DFT results

Q: What does hybrid DFT (HSE06) give for Li on Hf's site in HfZrO4 (P-1) (an ordered alloy)?
A: The highest stable charge is 1 e and the lowest stable charge is -3 e.

Task: estimate the DFT (r2SCAN) result for interstitial In diffusion in Ti<sub>2</sub>AlN (P6<sub>3</sub>/mmc).
Answer: magnetic moment of In (at the transition state) 0 μB, relaxation volume (at the transition state) 19.1 Å³, shortest In-Al distance (at the transition state) 2.41 Å and shortest In-Ti distance (at the transition state) 2.76 Å